Crystal, Case, Method, Remark, Result
bare (0001) face of ruthenium, "reaction NiCp2 → C10H9Ni* + H* (by C-H scission; NiCp2 = bis(cyclopentadienyl)nickel) at a full inhibitor layer of (dimethylamino)trimethylsilane (bound by SiMe3(NMe2) → SiC5H14N* + ½ H2; 1.9 per nm²), 1.57 nm² cell", r2SCAN+rVV10, "not checked against measurements; the inhibitors move aside, over an unknown barrier", "reaction energy before product desorption, relative to the separated reactants -0.93 eV"
amorphous MoO3 with 4.1 OH per nm² (a model of molybdenum's native oxide), "reaction Mo(MeCp)(CO)2(NO) → Mo(MeCp)(CO)(NO)* + CO (Mo(MeCp)(CO)2(NO) = dicarbonyl(methylcyclopentadienyl)(nitrosyl)molybdenum), 1.46 nm² cell", HSE06-D3(BJ)//r2SCAN+rVV10, not checked against measurements; its electronic state is in doubt; one patch of a glass that a learned potential made; other bonds change too, E(separated products) − E(separated reactants) -0.03 eV